Simulation summary

| Crystal | Space group | System | Method | Remark | Surface energy σ [J/m²] |
|---|---|---|---|---|---|
| 2H-CuScO$_{2}$ | P6$_{3}$/mmc, no. 194 | (11-20) slab, 8.1 Å slab | PBE | - | 1.0 |
| Ge1 Ru1 | Pm-3m, no. 221 | (110) slab, 12.9 Å slab | PBEsol | doubtful: it includes the strain energy of another functional's geometry | 1.6 |
| Cu5 Ni1 | C2/m, no. 12 | (010) slab, 11.3 Å slab | LDA | doubtful: it includes the strain energy of another functional's geometry | 2.1 |
| Mn2InB2 | Cmmm | (100) surface, 8.6 Å film | PET-OMat-S (machine-learned potential) | - | 2.0 |
| N1 Ti1 | - | (001) slab, 10.6 Å slab | PBEsol | doubtful: it includes the strain energy of another functional's geometry | 1.5 |
| Mo1 Nb1 | Cmmm, no. 65 | (100) slab, 9.6 Å slab | PBEsol | - | 3.4 |
| ordered Ca$_{0.25}$Sr$_{0.75}$ | Pm-3m, no. 221 | (111) slab, 10.2 Å slab | PW91 | - | 0.5 |
| LaFeSi | P4/nmm | (100) surface, 6.1 Å film | PBEsol | doubtful | 1.5 |
| Al2 In2 O1 S5 | C2, no. 5 | (100) slab, 9.1 Å slab | PBEsol | - | 0.5 |
| ordered GaP$_{0.6}$As$_{0.4}$ | R3m, no. 160 | (11-20) slab, 5.9 Å slab | revTPSS | doubtful: it includes the strain energy of another functional's geometry | 0.7 |
| Mo1 Ta1 | Cmmm, no. 65 | (100) slab, 11.2 Å slab | EAM (force field) | - | 2.5 |
| MgCdTe2 | I-42d | (110) surface, 9.1 Å film | PBE+D3(BJ) | doubtful: it includes the strain energy of another functional's geometry | 0.4 |